Calculated properties

We ran DFT (LDA) on w-AlN:Lu with Lu at 8.33% of cation sites ((0001) film, ε_xx = ε_yy = -1%, single SQS cell (Al44Lu4N48)) (remark: the same calculation in r2SCAN+rVV10 missed its lab check) and found that its ε_∞ perpendicular to c is 4.70 and its ε_∞,∥ is 4.93.
When wurtzite AlN with Zn on 16.7% of the cation sites and Hf on 16.7% of the cation sites ((0001) film at +1% biaxial strain, one quasi-random Al32Zn8Hf8N48 cell) is calculated with DFT-r2SCAN (remark: the same calculation in r2SCAN+rVV10 missed its lab check), the ε_∞ perpendicular to c is 5.05 and the ε_∞,∥ is 5.27.
When wurtzite Al0.83Sc0.17N with In on 12.5% of the cation sites (stress-free, one quasi-random Al34Sc8In6N48 cell) is calculated with DFT-PBEsol (remark: the same calculation in r2SCAN+rVV10 missed its lab check), the ε_∞ perpendicular to c is 5.30 and the ε_∞,∥ is 5.57.
When wurtzite AlN with Ca on 8.33% of the cation sites and Si on 8.33% of the cation sites ((0001) film at +3% biaxial strain, one quasi-random Al40Ca4Si4N48 cell) is calculated with DFT-r2SCAN (remark: the same calculation in r2SCAN+rVV10 missed its lab check), the ε_∞ perpendicular to c is 4.42 and the ε_∞,∥ is 4.53.
We ran DFT-HSE06 on hexagonal wurtzite AlN having Mg on 6.25% of its cation sites and compensating vacancies on 2.08% of its N sites (cell and ions relaxed to zero stress, single Al45Mg3N47 SQS cell) (remark: the same calculation in r2SCAN+rVV10 missed its lab check) and found that its ε_∞ perpendicular to c is 4.16 and its ε_∞,∥ is 4.35.
When Ge-doped wurtzite Al0.67Sc0.33N with Ge on 18.8% of cation sites and charge-compensating vacancies on 6.25% of cation sites (cell and ions relaxed to zero stress, single Al20Sc16Ge9N48 SQS cell) is calculated with r²SCAN+rVV10 (remark: this method missed its lab check), the ε_∞ perpendicular to c is 5.27 and the ε_∞,∥ is 5.44.
When wurtzite GaN with In on 8.33% of the cation sites ((0001) film at -3% biaxial strain, one quasi-random Ga44In4N48 cell) is calculated with DFT-r2SCAN (remark: the same calculation in r2SCAN+rVV10 missed its lab check), the ε_∞ perpendicular to c is 5.32 and the ε_∞,∥ is 5.75.
When wurtzite-type AlN with magnesium substituted on 16.7% and titanium on 16.7% of the cation sites ((0001) film, ε_xx = ε_yy = -2%, single SQS cell (Al32Mg8Ti8N48)) is calculated with DFT-PBEsol (remark: the same calculation in r2SCAN+rVV10 missed its lab check), the ε_∞ perpendicular to c is 5.39 and the ε_∞,∥ is 5.74.
We ran DFT-PBEsol on w-GaN:Sc with Sc at 8.33% of cation sites ((0001) film, ε_xx = ε_yy = -1%, single SQS cell (Ga44Sc4N48)) (remark: the same calculation in r2SCAN+rVV10 missed its lab check) and found that its ε_∞ perpendicular to c is 5.88 and its ε_∞,∥ is 6.13.
We ran DFT (LDA) on wurtzite AlN with Ca on 8.33% of the cation sites and Hf on 8.33% of the cation sites (stress-free, one quasi-random Al40Ca4Hf4N48 cell) (remark: the same calculation in r2SCAN+rVV10 missed its lab check) and found that its ε_∞ perpendicular to c is 4.94 and its ε_∞,∥ is 5.21.
We ran DFT-r2SCAN on Sn-doped wurtzite Zn0.67Mg0.33O with Sn on 4.17% of cation sites and charge-compensating vacancies on 4.17% of cation sites (cell and ions relaxed to zero stress, single Zn28Mg16Sn2O48 SQS cell) (remark: the same calculation in r2SCAN+rVV10 missed its lab check) and found that its ε_∞ perpendicular to c is 3.61 and its ε_∞,∥ is 3.70.
When wurtzite ZnO with Mg on 4.17% of the cation sites (stress-free, one quasi-random Zn46Mg2O48 cell) is calculated with DFT (LDA) (remark: the same calculation in r2SCAN+rVV10 missed its lab check), the ε_∞ perpendicular to c is 4.87 and the ε_∞,∥ is 4.93.
When wurtzite-type AlN with magnesium substituted on 8.33% and silicon on 8.33% of the cation sites ((0001) film, ε_xx = ε_yy = -3%, single SQS cell (Al40Mg4Si4N48)) is calculated with DFT-PBEsol (remark: the same calculation in r2SCAN+rVV10 missed its lab check), the ε_∞ perpendicular to c is 4.51 and the ε_∞,∥ is 4.83.
We ran DFT (LDA) on wurtzite Al0.67Sc0.33N with La on 8.33% of the cation sites ((0001) film at +2% biaxial strain, one quasi-random Al28Sc16La4N48 cell) (remark: the same calculation in r2SCAN+rVV10 missed its lab check) and found that its ε_∞ perpendicular to c is 5.98 and its ε_∞,∥ is 6.20.
When wurtzite-type ZnO with sodium substituted on 8.33% and aluminum on 8.33% of the cation sites (cell and ions relaxed to zero stress, single Zn40Na4Al4O48 SQS cell) is calculated with DFT-r2SCAN (remark: the same calculation in r2SCAN+rVV10 missed its lab check), the ε_∞ perpendicular to c is 4.00 and the ε_∞,∥ is 4.05.
We ran DFT-r2SCAN on wurtzite GaN with Mg on 16.7% of the cation sites and Ti on 16.7% of the cation sites ((0001) film at 0% biaxial strain, one quasi-random Ga32Mg8Ti8N48 cell) (remark: the same calculation in r2SCAN+rVV10 missed its lab check) and found that its ε_∞ perpendicular to c is 5.77 and its ε_∞,∥ is 6.00.
When wurtzite-type AlN with zinc substituted on 16.7% and titanium on 16.7% of the cation sites ((0001) film, ε_xx = ε_yy = 0%, single SQS cell (Al32Zn8Ti8N48)) is calculated with DFT-PBEsol (remark: the same calculation in r2SCAN+rVV10 missed its lab check), the ε_∞ perpendicular to c is 5.79 and the ε_∞,∥ is 6.18.
When wurtzite-type GaN with lithium substituted on 12.5% and zirconium on 25% of the cation sites (cell and ions relaxed to zero stress, single Ga30Zr12Li6N48 SQS cell) is calculated with DFT-r2SCAN (remark: the same calculation in r2SCAN+rVV10 missed its lab check), the ε_∞ perpendicular to c is 5.99 and the ε_∞,∥ is 6.23.
When hexagonal wurtzite AlN containing scandium on 33.3% of cation sites, arranged as whole columns along [0001] (no external stress, supercell composition Al32Sc16N48) is calculated with DFT (LDA) (remark: the same calculation in r2SCAN+rVV10 missed its lab check), the ε_∞ perpendicular to c is 5.38 and the ε_∞,∥ is 5.61.
When wurtzite-type Al0.83Sc0.17N containing O at 6.25% of anion sites and charge-balancing cation vacancies at 2.08% of cation sites (cell and ions relaxed to zero stress, single Al39Sc8N45O3 SQS cell) is calculated with r²SCAN+rVV10 (remark: this method missed its lab check), the ε_∞ perpendicular to c is 4.47 and the ε_∞,∥ is 4.72.
When hexagonal wurtzite Al0.75Sc0.25N having Ca on 6.25% of its cation sites and compensating vacancies on 2.08% of its N sites (cell and ions relaxed to zero stress, single Al33Sc12Ca3N47 SQS cell) is calculated with r²SCAN+rVV10 (remark: this method missed its lab check), the ε_∞ perpendicular to c is 4.93 and the ε_∞,∥ is 5.16.
We ran DFT-r2SCAN on w-GaN:Gd with Gd at 41.7% of cation sites (cell and ions relaxed to zero stress, single Ga28Gd20N48 SQS cell) (remark: the same calculation in r2SCAN+rVV10 missed its lab check) and found that its ε_∞ perpendicular to c is 6.38 and its ε_∞,∥ is 6.37.
When wurtzite AlN with Lu on 33.3% of the cation sites ((0001) film at 0% biaxial strain, one quasi-random Al32Lu16N48 cell) is calculated with DFT (LDA) (remark: the same calculation in r2SCAN+rVV10 missed its lab check), the ε_∞ perpendicular to c is 5.44 and the ε_∞,∥ is 5.64.
We ran DFT-r2SCAN on wurtzite-type GaN with zinc substituted on 16.7% and zirconium on 16.7% of the cation sites ((0001) film, ε_xx = ε_yy = +2%, single SQS cell (Ga32Zn8Zr8N48)) (remark: the same calculation in r2SCAN+rVV10 missed its lab check) and found that its ε_∞ perpendicular to c is 6.19 and its ε_∞,∥ is 6.27.